Simulation summary

Within GW (G0W0@PBEsol), monoclinic AlGa₂N₄Y in No. 10 is found to have a calculated band gap of 1.90 eV. monoclinic AlGa₃N₆Y₂ in No. 8 was studied in AM05, where its calculated band gap equals 1.73 eV.